First-principles data

Calculations on monoclinic Fe2CoPt2Mn2Ni in C2/m with DFT (r2SCAN) (remark: doubtful: it includes the strain energy of another functional's geometry) yield a mixing enthalpy with respect to C2/m Fe2CoPt2Ni3 and C2/m Fe2CoPt2Mn3 of -12.91 meV/atom.